Formula; Case; Theory; Remark; Initial-state Ga 1s binding energy relative to the average for gallium in the defect-free film [eV]; Ga 1s binding energy shift without final-state effects, relative to the same atom in the absence of the defect [eV]
a-InGaZnO4 (cooling rate 270 K/ps); "Ga atom (bonded to 5 O; 3.75 Å from the defect) at an O vacancy (charge +2; the missing O was bonded to 1 In, 1 Ga and 2 Zn; nearest metals In at 2.4 Å, Zn at 2.4 Å, Ga at 2.6 Å, Zn at 3.0 Å and Zn at 3.2 Å)"; r²SCAN; "not checked against measurements; a learned potential made the glass; without the cell's charged background, about 0.2 eV higher per unit of positive charge; with the core hole its sign may differ"; 0.00; -0.06